harmonic transition-state theory on RPBE//rev-vdW-DF2 run on conversion of adsorbed CH2C(CH)O and adsorbed oxygen into adsorbed CH2C(C)O and adsorbed OH on Ru(0001) finished: log10 of the forward rate constant in site⁻¹ s⁻¹ at 200 °C and unit coverages = -1.8, log10 of the forward rate constant in site⁻¹ s⁻¹ at 300 °C and unit coverages = 0.9, log10 of the forward rate constant in site⁻¹ s⁻¹ at 400 °C and unit coverages = 2.7, common logarithm of the rate constant of the back reaction in s⁻¹ per site, at 300 °C and unit coverages = 4.4
r2SCAN on r2SCAN+rVV10 geometries run on free-standing (101) slab of tetragonal (P42/nmc) ZrO2 with 5 cation layers, hkl in the 3.6 × 3.6 × 5.2 Å cell setting, 6 H2O/45 Å² adsorbed on each face (remark: the same calculation in r2SCAN+rVV10 missed its lab check) finished: surface energy σ (mean of both faces, relative to the crystal and free H2O at 0 K) = -0.82 J/m2, ΔE per adsorbed H2O with respect to the clean film (negative when adsorption is favored) = -0.973 eV
r2SCAN on HSE06 geometries run on 3C-silicon carbide, complex formed by an O-on-C substitution and a vacancy on the Si sublattice, 3C polytype, charge +1, spin 3/2, about C3v symmetry, nucleus: O with 3 Si at 1.84 to 1.85 Å, part of the defect, 3.5 Å from the atom with the most spin (remark: a state with opposed spins is lower; not HSE06's ground state) finished: eQV_zz/h at the ¹⁷O nucleus = 6.36 MHz, local spin population from Voronoi analysis = 0.024 electrons
transition-state theory on optB88-vdW//r2SCAN+rVV10 run on bare Mo(110), bis(ethylbenzene)molybdenum adsorbed on a full inhibitor layer of butanethiol (bound by BuSH → C4H9S* + ½ H2; 5.9 per nm²), 1.54 nm² cell (remark: not checked against measurements; a structure isn't fully relaxed; with estimated vibrations) finished: common logarithm of k_des in s⁻¹ for the molecularly adsorbed species leaving intact at 150 °C = 12.1
a mean-field microkinetic model on optB88-vdW//rev-vdW-DF2 (worse than guessing on published processes) run on thermal ALD of Mo3Si on Si-terminated Mo3Si(110) from MoOCl4, then SiCl4, then H2, doses: 10 Pa for 2 s then 100 Pa for 10 s then 100 Pa for 10 s, with 5 s purges (remark: this model missed its lab check; saturation is unsure, as dense layers rebuild the surface; etching; that may be false, as this functional puts deposition too far uphill) finished: net Mo deposition per ALD cycle at 300 °C = -1.6 atoms/nm², net Si deposition per ALD cycle at 300 °C = -0.53 atoms/nm²
r2SCAN run on non-crystalline InGaZnO4 formed by cooling at 270 kelvin per picosecond, O atom (bonded to 2 Ga and 2 Zn at 1.90 to 2.10 Å), defect-free, melt-quenched sample 8 (remark: such values missed their lab check; a learned potential made the glass) finished: nuclear quadrupole coupling constant C_Q of ¹⁷O = -2.09 MHz, electric-field-gradient (EFG) asymmetry η = 0.10
ωB97X-D3(BJ) run on gaseous B(SH)3, name: tris(sulfanyl)borane finished: zero-point energy = 0.936 eV, min. harmonic vib. freq. = 214 cm-1, highest normal-mode frequency (harmonic) = 2751 cm-1
HSE06 on r2SCAN+rVV10 geometries run on stack of MoSe2, MoSe2 and WSe2 (bottom to top) in AbA BcB AbA stacking, atomic planes listed from the bottom, A/B/C for anions, layers strained to share one in-plane unit cell (remark: not checked against measurements) finished: contribution of layer 2 from the bottom to the conduction band minimum = 0.00 %, contribution of layer 3 from the bottom to the conduction band minimum = 0.00 %
ωB97X-D3(BJ) run on the product complex of the gas-phase abstraction RuCl4 + SiH3 → RuCl3 + SiH3Cl, doublet finished: Hirshfeld fragment charge (first reactant) = -0.32 e, integrated spin density on the atoms of reactant 1 = 1.01
r2SCAN-D4//ωB97X-D3(BJ) run on gas-phase dissociative ionization e⁻ + PH(iPr) → PH⁺ + iPr + 2 e⁻ (remark: not checked against measurements) finished: minimum energy thermochemically required for the reaction at 0 K = 12.84 eV
a mean-field microkinetic model on optB88-vdW//rev-vdW-DF2 (worse than guessing on published processes) run on thermal ALD of CuAl2 on Al-terminated θ-CuAl2(001) from Cu(P(CH3)3)Cp, then AlI3, then H2, doses: 10 Pa for 2 s then 100 Pa for 10 s then 100 Pa for 10 s, with 5 s purges (remark: this model missed its lab check; the precursor already loosens a ligand as it lands; the model has no sink for the precursor's carbon, so any that stays limits growth; saturation is unsure, as dense layers rebuild the surface; self-limited growth, off the film's composition, with solid C favoured) finished: net Al deposition per ALD cycle at 400 °C = 0.00 atoms/nm², net Cu deposition per ALD cycle at 400 °C = 1.3 atoms/nm²
RPBE on r2SCAN geometries run on rhodium in Fm-3m, cubic, Si solute atom at an Rh lattice site, coherent TB on (111), (remark: not checked against measurements) finished: segregation energy at the site closest to the fault plane (negative = bound) = -0.057 eV, ΔE_seg (most favorable site near the fault, negative = segregation favored) = -0.060 eV